Simulation summary

Mg2SeS (P-4m2) (temperature: 300) was studied in Boltzmann equation in PET-MAD, on a structure that the potential relaxed and DFT didn't, where its coherence (tunnelling) conductivity normalised to total κL at 300 K (BTE, MLIP force constants) equals 0.45 %, its τ_4ph⁻¹/τ_tot⁻¹ for heat-carrying phonons at T = 300 K (machine-learned potential, Boltzmann equation) equals 10.5 %, its phonon mean free path at 50% cumulative lattice thermal conductivity at 300 K (BTE, machine-learning potential) equals 99.6 nm, its κL along a at 300 K (MLIP, BTE) equals 23.22 W m⁻¹ K⁻¹, its κL along b at 300 K (BTE, MLIP) equals 23.22 W m⁻¹ K⁻¹ and its c-axis κ_lat at 300 K from Boltzmann transport with a machine-learned force field equals 18.09 W m⁻¹ K⁻¹.
cobalt rhodium oxide (CoRh₂O₄) (#11) was studied in r2SCAN, with a whole hole, where its cross-section σ at the first oxygen K-edge NEXAFS peak with a full 1s hole equals 1.291 Mb, its position of the first O K-edge XANES peak (full core hole) equals 531.1 eV, its O K-edge energy at the first inflection point (full core hole) equals 530.3 eV and its position of the oxygen K-edge absorption maximum in the full core-hole (FCH) approximation equals 531.1 eV.
Within r2SCAN+rVV10, potassium tungsten telluride (KW₃Te₃) (#176) is found to have a compression modulus of 37 GPa.
Within r2SCAN+rVV10, potassium indium bismuth arsenide (K₂In₂BiAs) (#129) is found to have a spectral width of the hyperbolic region of 0.51 eV, a C* value in CIELAB colour space of 6, a L* of 72, a redness (a*) of -1, a yellowness (b*) of 5 and a lowest plasma energy ħω_p over all polarisations of 0.60 eV.
rock-salt RbH (#225) was studied in r2SCAN with independent particles and HSE06's gap, at long wavelengths, where its Δn(ω→0) in the IPA equals 0.000 and its static refractive index in the independent-particle approximation equals 1.60.
Within r2SCAN+U+rVV10, WVSe₂S₂ (#187) (remark: without LO-TO splitting) is found to have a top zone-centre optical mode of 427 cm⁻¹.
Within DFT-r2SCAN, a (110)-oriented surface of thorium iridium antimonide (ThIrSb₃) (#57) is found to have a work function φ of 4.16 eV.
silver scandium sulfide (AgScS₂) (#160) (element: Ag) was studied in r2SCAN+rVV10, harmonic, where its lowest zone-center optical phonon frequency from r2SCAN (imaginary modes shown as negative) equals 41 cm⁻¹, its r2SCAN wavenumber of the highest optical mode at Γ excluding the non-analytical term equals 374 cm⁻¹, its minimum r2SCAN phonon frequency at cell-doubling zone-boundary points (negative if imaginary) equals 14 cm⁻¹, its largest imaginary phonon frequency (r2SCAN, given as negative, 0 if none) equals 0 cm⁻¹, its highest r2SCAN phonon frequency equals 406 cm⁻¹ and its mean phonon wavenumber at the r²SCAN level equals 191 cm⁻¹.
Within r2SCAN+U, barium strontium molybdenum oxide (Ba₂SrMoO₆) (#14) is found to have a formation energy from the elements of -2.85 eV atom⁻¹.
sodium lithium zinc sulfide (NaLiZnS₂) (#156) was studied in DFT-r2SCAN, where its mean atomic volume equals 18.1 Å³ per atom.
magnesium beryllium telluride (MgBe₃Te₄) (#4) was studied in r2SCAN+rVV10, where its total magnetic moment per atom equals 0.00 Bohr magnetons per atom.
Within DD-r2SCANH with spin-orbit coupling, CdAl4P4S (I-4) is found to have a theoretical band gap Eg of 2.89 eV.
Within DFT-r2SCAN, Fe₂Co₃Al intermetallic (#139) is found to have a total magnetic moment per atom of 1.67 Bohr magnetons per atom.
A (100)-oriented surface of chromium boride (CrB₄) (#71) (no spin) was studied in DFT-r2SCAN, where its work function φ equals 4.73 eV.
Within DFT-r2SCAN, tetragonal LiBO₂ (temperature: 300) is found to have a phonon thermal conductivity κph in the direction where it is highest, from the Boltzmann equation with r2SCAN at 300 K of 37.74 W m⁻¹ K⁻¹, a mean κ_lat at 300 K with no phonon–isotope scattering (r2SCAN phonon BTE) of 36.37 W m⁻¹ K⁻¹, a r2SCAN BTE 4ph share of heat-carrying phonon scattering at T = 300 K of 4.0 %, a r2SCAN BTE mean free path Λ50 at 50% thermal conductivity accumulation at 300 K of 72.2 nm, a lattice thermal conductivity along the a axis at 300 K from the Boltzmann transport equation with r2SCAN of 33.91 W m⁻¹ K⁻¹ and a r2SCAN lattice thermal conductivity κL in the b direction at 300 K from the phonon Boltzmann equation of 33.91 W m⁻¹ K⁻¹.
Within DFT-r2SCAN, thallium indium oxide (TlInO₂) (#46) is found to have a total magnetic moment per atom of 0.00 Bohr magnetons per atom.
rubidium holmium oxide (RbHoO₂) (#194) (temperature: 300) was studied in Boltzmann equation in PET-OMat, on a structure that the potential relaxed and DFT didn't, where its coherence (tunnelling) conductivity normalised to total κL at 300 K (BTE, MLIP force constants) equals 2.79 %, its τ_4ph⁻¹/τ_tot⁻¹ for heat-carrying phonons at T = 300 K (machine-learned potential, Boltzmann equation) equals 12.8 %, its phonon mean free path at 50% cumulative lattice thermal conductivity at 300 K (BTE, machine-learning potential) equals 19.4 nm, its κL along a at 300 K (MLIP, BTE) equals 8.34 W m⁻¹ K⁻¹, its κL along b at 300 K (BTE, MLIP) equals 8.34 W m⁻¹ K⁻¹ and its c-axis κ_lat at 300 K from Boltzmann transport with a machine-learned force field equals 3.85 W m⁻¹ K⁻¹.
Within Boltzmann equation in the hybrid HSE06, ordered Ga₁.₅Al₁.₅O₄ (#2) is found to have a κC/(κP + κC) at 300 K (phonon BTE, HSE06) of 3.10 %, an anisotropy factor κ_lat(max)/κ_lat(min) at T = 300 K from the BTE with the HSE06 hybrid functional of 2.49, a HSE06-BTE phonon thermal conductivity at 300 K, minimised over all directions of 8.69 W m⁻¹ K⁻¹, a mean relative phonon linewidth at 300 K (HSE06) of 1.1 % and a Tr(κph)/3 at 300 K at the HSE06 level of 15.72 W m⁻¹ K⁻¹.
Within DFT-PBEsol, La₃Ni intermetallic (#62) is found to have a mean atomic volume of 28.2 Å³ per atom.
The (112) surface of TaIrAl (Cmcm) was studied in DFT-r2SCAN, where its surface formation energy equals 2.32 J m-2.
Within DFT-HSE06, ordered AlAs₀.₂P₀.₈ (#36) is found to have a theoretical band gap Eg of 2.59 eV.
MgSc2S4 (Fd-3m) (temperature: 300) was studied in Boltzmann equation in the hybrid HSE06, where its Tr(κph)/3 at 300 K at the HSE06 level equals 10.7 W m⁻¹ K⁻¹, its HSE06-BTE phonon thermal conductivity at 300 K, minimised over all directions equals 10.74 W m⁻¹ K⁻¹, its anisotropy factor κ_lat(max)/κ_lat(min) at T = 300 K from the BTE with the HSE06 hybrid functional equals 1.00, its average fractional linewidth Γ/ω at T = 300 K from the HSE06 phonon BTE equals 1.03 % and its κC/(κP + κC) at 300 K (phonon BTE, HSE06) equals 4.37 %.
Within DFT-HSE06, Na6WNiAs4 (I222) is found to have a theoretical minimum vertical gap between the valence and conduction bands of 1.16 eV.
Bi₃SbS₆ (#146) was studied in Meep, on r2SCAN+rVV10 with the gap of HSE06, where its extinction ratio of the wire-grid polariser at a wavelength of 248 nm equals 29.9 dB and its 248 nm transmittance as a wire-grid polarizer equals 48 %.